DFT results

BaSr3Mg2SbAs3 (Cm) by hybrid DFT (HSE06) → electron effective mass m* 0.18 m₀
Sc<sub>2</sub>RbCl<sub>7</sub> (Cmmm) by DFT (PBEsol) → static ε<sub>r</sub> 13.5
ordered Cd<sub>0.25</sub>Zn<sub>0.75</sub>Se (R3m), biaxially strained by +1.2% in the (11-20) plane by DFT (r2SCAN) → atomic volume 24.5 Å³/atom
Pb<sub>3</sub>Cd<sub>2</sub>S<sub>3</sub>Se<sub>2</sub> (Imm2) by DFT (r2SCAN) (remark: without LO-TO splitting) → highest phonon wavenumber at q = 0 (without LO–TO splitting) 250 cm-1
AuLaSb (P3m1) by revTPSS → computed bandgap energy 0.00 eV
SnTi<sub>2</sub>S<sub>3</sub>Se<sub>3</sub> (P3m1), keeping the Hf<sub>2</sub>SnS<sub>3</sub>Se<sub>3</sub> lattice by rVV10 (remark: without LO-TO splitting) → highest phonon wavenumber at q = 0 (without LO–TO splitting) 320 cm-1
AlCdAsSe (R3m), biaxially strained by -3% in the (0001) plane by DFT (r2SCAN) → atomic volume 24.4 Å³/atom
AgCuBa<sub>2</sub>C (P4/mmm) by hybrid DFT (HSE06) (remark: doubtful: it includes the strain energy of another functional's geometry) → E<sub>form</sub> 0.19 eV atom⁻¹
SnBa<sub>3</sub>S<sub>4</sub> (Pmm2), external pressure of 2 GPa by DFT (r2SCAN) → computed bandgap energy 1.06 eV
Zr<sub>4</sub>BN<sub>3</sub> (Pm-3m) by DFT (r2SCAN) → E<sub>form</sub> -1.71 eV atom⁻¹
SrZn2O3 (Immm), -1.5% biaxial strain in the (001) plane by DFT (PBEsol) → lattice parameter a 3.251 angstrom, lattice parameter b 4.192 angstrom, unit-cell edge length c 10.54 angstrom, volumetric mass density 6.158 g cm⁻³, mean nearest-neighbour (NN) spacing 2.104 angstrom, shortest Sr–X distance (X in the first shell) 2.626 angstrom
RuFe<sub>5</sub> (C2/m) by DFT (PBEsol) → E<sub>form</sub> 0.07 eV atom⁻¹